At the DFT-r2SCAN level, HoRu2SiC (Cmcm) shows a plasma frequency of 3.46 eV, a Fermi velocity v_F (rms) of 3.95 ×10⁵ m/s, a resistivity–mean free path product (ρλ) of 17.2 ×10⁻¹⁶ Ω m², a minimum plasma frequency of 2.90 eV, a maximum plasma energy ħω_p of 3.93 eV and a ρλ along the most favorable axis of 13.5 ×10⁻¹⁶ Ω m².
According to DFT-r2SCAN, Cs2AgNpO6 (I4/mmm) (remark: Its Ag is formally divalent, but has no moment here. Opposed spins weren't tried, and may lie lower and have a far wider gap, so this state and its values may be false) has a conduction-band effective mass of 1.40 m_e.